Computed values

compound & method & remark & static dielectric constant \\
\hline
a-La$_{2}$O$_{3}$–Al$_{2}$O$_{3}$ (87 mol% La$_{2}$O$_{3}$, 13 mol% Al$_{2}$O$_{3}$) & r2SCAN & a learned potential made the glass & 24.3 \\